When ZnFeSb6 [C2/m] is calculated with r2SCAN+rVV10, the mean atomic volume is 25.6 Å³/atom.
We ran r2SCAN+rVV10 on Bi2GaCa2 [Cmc21] and found that its mean atomic volume is 29.7 Å³/atom.